DFT results

RbNa2AuO2 (Pnnm) was studied in DFT (r2SCAN) (remark: without LO-TO splitting), where its top optical phonon equals 610 cm-1. BaLaMnNbO6 (P1) was studied in r2SCAN+U (remark: without LO-TO splitting), where its top optical phonon equals 735 cm-1. Within DFT (r2SCAN), Zr2Pt2AlSb (I-42d) (remark: without LO-TO splitting) is found to have a top optical phonon of 307 cm-1. Within r2SCAN+U, elpasolite Rb2NaFeF6 (remark: without LO-TO splitting) is found to have a top optical phonon of 523 cm-1.